Crystal, Space group, System, Theory, Remark, Result
Ba2ZnSe2F2, P-4m2, -, r²SCAN, -, highest longitudinal-optic (LO) polar mode frequency 355 cm^-1
defect chalcopyrite CdAl2Te4, -, -, r2SCAN and r2SCAN+rVV10, signs depend on the cell's orientation, lattice contribution to the linear electro-optic coefficient r41 -0.78 pm/V; lattice contribution to the linear electro-optic coefficient r63 -0.20 pm/V; lattice contribution to the linear electro-optic coefficient r51 -0.02 pm/V; lattice contribution to the linear electro-optic coefficient r13 -0.06 pm/V
Tl2Nb6VCl18, R-3, -, r2SCAN+U, -, 1D u_rms(Tl) at 298 K 0.219 Å; 1D u_rms(Nb) at 298 K 0.084 Å; 1D u_rms(V) at 298 K 0.095 Å; 1D u_rms(Cl) at 298 K 0.113 Å
CsBaVS4, Pnma, -, r2SCAN+rVV10, -, F_vib(50 K) 34 meV atom⁻¹; F_vib(100 K) 28 meV atom⁻¹; F_vib(200 K) 5 meV atom⁻¹; F_vib(298 K) -28 meV atom⁻¹; F_vib(600 K) -170 meV atom⁻¹; F_vib(1000 K) -418 meV atom⁻¹
MgPtTeO6, P-31c, at 600 K, r²SCAN, -, phonon frequency below which 50% of the heat is carried for a grain size of 100 nm 106 cm^-1; phonon frequency below which 90% of the heat is carried for a grain size of 100 nm 212 cm^-1
Zr(HPO4)2, I41cd, -, r²SCAN, -, upper limit of the energy barrier to polarisation reversal 282 meV atom⁻¹; polar double-well depth (upper bound) 282 meV atom⁻¹; energy of the nonpolar reference structure relative to the polar phase 282 meV atom⁻¹
Ag2CdSiS4, I-42m, n-type carriers, r2SCAN with spin–orbit coupling, -, absolute Seebeck coefficient S(T = 900 K) at doping level N = 1e+18 cm⁻³ -448 μV/K; absolute Seebeck coefficient S(T = 900 K) at doping level N = 1e+19 cm⁻³ -255 μV/K; absolute Seebeck coefficient S(T = 900 K) at doping level N = 1e+20 cm⁻³ -98 μV/K
BaLu6Ge7O24, P21/m, -, r²SCAN, -, computed E_gap 4.33 eV
SrCuCrS3, Cmcm, at 300 K, r²SCAN, -, phonon frequency below which 50% of the heat is carried for a grain size of 100 nm 77 cm^-1; phonon frequency below which 90% of the heat is carried for a grain size of 100 nm 181 cm^-1
BiAsSe3, P21/m, -, HSE06 with spin–orbit coupling, -, S_undoped(300 K) -17 μV/K; S_undoped(600 K) 41 μV/K; S_undoped(900 K) 36 μV/K
strontium gallium sulfide (SrGa4S7), Pmn21, -, r²SCAN, -, max. phonon frequency 424 cm^-1; highest zone-center longitudinal optical phonon frequency 424 cm^-1; phonon band center 215 cm^-1; θ_D (from mean phonon frequency) 413 K; widest gap in the phonon density of states 33 cm^-1; E_ZPE 40.1 meV atom⁻¹
tantalum sulfide (Ta2S), Pbcm, at 300 K, r²SCAN, -, median mean free path (MFP) of heat-conducting phonons 54 nm; median phonon group velocity (heat-carrying modes) 2.1 km/s; thermal-conductivity-weighted median phonon lifetime 27 ps
magnesium manganese scandium sulfide (MgMnSc4S8), R3m, -, r²SCAN, -, root-mean-square displacement of sulfur along the c axis at 298 K 0.099 Å; rms vibrational amplitude of sulfur in a direction perpendicular to c at 298 K 0.099 Å
K2Si4O9, P63/m, holes, HSE06 with spin–orbit coupling, -, absolute Seebeck coefficient S(T = 300 K) at doping level N = 1e+18 cm⁻³ 692 μV/K; absolute Seebeck coefficient S(T = 300 K) at doping level N = 1e+19 cm⁻³ 494 μV/K; absolute Seebeck coefficient S(T = 300 K) at doping level N = 1e+20 cm⁻³ 297 μV/K; absolute Seebeck coefficient S(T = 300 K) at doping level N = 1e+21 cm⁻³ 116 μV/K
BeAl2SiN4, I-42m, -, r²SCAN, -, volume per atom 9.4 Å3/atom
LaAsTe, Pnma, -, r2SCAN with spin–orbit coupling, "The undoped crystal's own electrons and holes change the coefficient by 10 μV/K or more up to 10¹⁸ per cm³ at 300 K, up to 10¹⁹ at 600 K and up to 10²⁰ at 900 K, and the second set's often at heavier doping and lower temperature too. Those values hang on the gap, and on giving electrons and holes the same relaxation time. r2SCAN usually makes a gap too narrow. HSE06 gives these bands a gap of 0.39 eV", relaxation-time-normalized electrical conductivity of the undoped crystal parallel to the a axis at 300 K 0.049 ×10¹⁸ per Ω m s; relaxation-time-normalized electrical conductivity of the undoped crystal parallel to the a axis at 600 K 0.80 ×10¹⁸ per Ω m s; relaxation-time-normalized electrical conductivity of the undoped crystal parallel to the a axis at 900 K 2.2 ×10¹⁸ per Ω m s; undoped electrical conductivity over relaxation time along the b axis at 300 K 0.054 ×10¹⁸ per Ω m s; undoped electrical conductivity over relaxation time along the b axis at 600 K 1.1 ×10¹⁸ per Ω m s; undoped electrical conductivity over relaxation time along the b axis at 900 K 4.1 ×10¹⁸ per Ω m s
BiSbTeSe2, R3m, -, r2SCAN+rVV10 and r2SCAN, -, stiffness matrix element C11 84.7 GPa; stiffness matrix element C12 23.0 GPa; stiffness matrix element C13 19.5 GPa; stiffness matrix element C33 35.7 GPa; stiffness matrix element C44 17.9 GPa; stiffness matrix element C14 -9.3 GPa
B-type Er2SiO5, -, at 300 K, r²SCAN, -, frequency at 50% cumulative lattice thermal conductivity 47 cm^-1; frequency at 90% cumulative lattice thermal conductivity 143 cm^-1
PKU-5 (Al4B6O15), -, -, HSE, -, electronic part of the relative permittivity (ε_el) 2.55; refractive index 1.60; Δn 0.061; reflectance in the transparent region below the gap 0.053; α_e 19.9 Å³ per formula unit
cubic SrSnO3, Pm-3m, -, r²SCAN, -, electronic part of the relative permittivity (ε_el) 3.87; lattice contribution to the permittivity ε_latt 36.0; refractive index 1.97; Δn 0.000; reflectance in the transparent region below the gap 0.106; α_e 7.81 Å³ per formula unit
scandium selenide (ScSe2), C2/m, at 600 K, r²SCAN, -, "a-axis lattice thermal conductivity of a single 100 nm grain 1.9 W/m-K; κ_L along b in a single 100 nm grain 1.6 W/m-K; single-grain lattice thermal conductivity κ_l (c axis, 100 nm grain) 2.1 W/m-K"
barium indium arsenide (BaIn2As2), P2/m, at 600 K, r2SCAN+rVV10, -, median mean free path (MFP) of heat-conducting phonons 18 nm; median phonon group velocity (heat-carrying modes) 1.8 km/s; thermal-conductivity-weighted median phonon lifetime 10 ps
Na3AsS3, P213, -, r²SCAN, signs depend on the cell's orientation, second harmonic generation (SHG) coefficient d14 0.42 pm/V
Ta-Fe-Pt-Sn compound Ta2FePtSn2, I-42d, at 600 K, r²SCAN, -, "a-axis lattice thermal conductivity of a single 100 nm grain 3.6 W/m-K; κ_L along b in a single 100 nm grain 3.6 W/m-K; single-grain lattice thermal conductivity κ_l (c axis, 100 nm grain) 3.2 W/m-K"